We ran r²SCAN on RhCo3Ag3Cu intermetallic (P-4m2, no. 115) (remark: doubtful: it relaxed to a cell whose proportions differ from the given one's by over 8%) and found that its net magnetic moment μ is 0.8 μB per atom.
When Ni4Pd3In3 intermetallic (P2/m, no. 10) is calculated with MACE-MPA-0 (machine-learned potential), the lowest optical phonon frequency at Γ (imaginary shown as negative) is 60.61 cm-1.